r²SCAN+rVV10 run on amorphous Si3N4 with 4.3 NH2 and 4.3 NH per 100 Å² of surface, reaction NH2* + APTES → C9H22NO3Si* + NH3 (APTES = (3-aminopropyl)triethoxysilane), surface cell area 1.16 nm² (remark: its edge-sharing tetrahedra may be unusually reactive; one patch of a glass that a learned potential made; the slab has a lower form) finished: length of the new Si-N bond in the product = 1.70 Å